{"formula": "monoclinic HfO₂", "sg": "P2₁/c, no. 14", "case": "S on the O site neighboring an interstitial H atom (S(O)–Hᵢ), q = +1, 3-fold coordinated O site, host O–Hf bond lengths 2.04–2.14 Å", "xc": "r²SCAN", "remark": "such values missed their lab check", "initial-state O 1s core-level binding energy shift relative to the pristine crystal for an atom 0.9 Å from the defect center [eV]": 1.58, "initial-state O 1s core-level binding energy shift relative to the pristine crystal for an atom 2.6 Å from the defect center [eV]": 0.19, "initial-state O 1s core-level binding energy shift relative to the pristine crystal for an atom 2.8 Å from the defect center [eV]": 0.44, "oxygen 1s initial-state chemical shift in binding energy, referenced to the perfect lattice and averaged over the 2 atoms in the lower-valued of 2 distinct sets lying 3.2 Å from the centre of the defect [eV]": 0.26, "O 1s BE(defective) − BE(pristine), initial state only, single atom, higher-valued of 2 kinds of site at 3.2 Å from the defect centre [eV]": 0.33, "initial-state O 1s core-level binding energy shift relative to the pristine crystal for an atom 3.6 Å from the defect center [eV]": 0.25}
{"formula": "Sb substituting for Si at the coincidence interface of tetragonal WSi2(110) with Si-terminated 3C-SiC(111)", "case": "one solute atom per 0.71 nm², matched at 4:9 surface cells, rotated by 0.2°, SiC strained by -1.7% and -2.5%", "xc": "r²SCAN", "remark": "not checked against measurements; an idealized interface, with no sites tried inside the SiC", "solute binding energy at the most stable site relative to a substitutional site in bulk WSi₂, negative if bound [eV]": -1.71}
{"formula": "zircon-type HfSiO₄", "case": "As on the O site (As(O))", "xc": "r2SCAN with HSE06 band edges", "remark": "a further charge may be stable; this method missed its lab check", "highest stable charge state [e]": 5, "minimum stable charge state [e]": -1}
{"formula": "isolated Mo adatom on Mo(110) with 0.25 ML of Cr substituted into the surface layer", "xc": "RPBE", "remark": "the same calculation in r2SCAN+rVV10 missed its lab check on metal adatoms; the added element's arrangement is assumed", "Eb of the adatom relative to the free atom (negative = bound) [eV]": -4.926}
{"formula": "(001)-(2×1) surface of Si with a Ge surface layer one atom thick, clean away from the reaction site", "case": "reaction BH* → B* + H* (decomposition of an adsorbed fragment; the group's H moves to a surface Ge atom that is two bonds from its site) bridging the two atoms of one dimer (Ge and Ge), slab model with a 2.36 nm² lateral cell", "xc": "r2SCAN+rVV10", "remark": "this method missed its lab check on barriers", "forward activation energy [eV]": 1.73}
{"formula": "Rb + Ag system (two neutral atoms in free space)", "case": "lowest-energy state found, with respect to the isolated atoms", "xc": "scalar-relativistic Hartree-Fock", "remark": "not checked against measurements", "pair potential V(r) at r = 2.2 Å [eV]": 2.422, "pair potential V(r) at r = 2.4 Å [eV]": 1.193, "pair potential V(r) at r = 2.6 Å [eV]": 0.481}
{"formula": "tetragonal (P42/nmc) HfO2 with Al on 12.5% of the cation sites and compensating vacancies on 3.12% of the O sites, with the dopants clustered on neighbouring sites", "case": "stress-free, Hf28Al4O62 cell", "xc": "PBEsol", "remark": "the same calculation in r2SCAN+rVV10 missed its lab check; the tetragonal cell is distorted, and is tetragonal only on average", "tr(ε^S)/3 (static, relative)": 28.4, "smallest principal component of the clamped static dielectric tensor": 18.3, "intermediate principal value of the clamped static dielectric tensor": 28.8, "ε_max^S (static, largest principal value)": 38.3}
{"formula": "La-doped layered hexagonal Al₀.₆₇Sc₀.₃₃N (8.33% of cation sites, layers held flat)", "case": "wz (0001) in-plane lattice, ε∥ = -2%, 1 SQS, Al₂₈Sc₁₆La₄N₄₈", "xc": "r²SCAN", "remark": "not checked against measurements", "energy difference from the wurtzite film, E − E_film(wurtzite) [meV per formula unit]": 437.0}